Computed values

At the r2SCAN+D4 level, Zn$_{2}$SeTe (P$\bar{4}$m2) (-3.6% (001) biaxial strain) shows an elastic strain energy of 17.40 meV per atom and an average in-plane stress (tensile positive) of -3.149 GPa.